First-principles data

Mg2AuCu3 (R-3m) / SevenNet-l3i5 (machine-learned potential) / shear modulus (Hill average): 29.26 GPa / Young's modulus (Hill average): 79.75 GPa / elastic constant C11: 141.0 GPa / elastic constant C12: 74.97 GPa / elastic constant C13: 75.61 GPa / elastic constant C33: 137.3 GPa
Hf2N2S (P6_3/mmc) / DFT (PBE) / shear modulus (Hill average): 72.05 GPa / Young's modulus (Hill average): 189.4 GPa / elastic constant C11: 281.8 GPa / elastic constant C12: 159.8 GPa / elastic constant C13: 99.23 GPa